* MgPtTe(111) slab (F-43m): r²SCAN+rVV10 surface formation energy 0.96 J m-2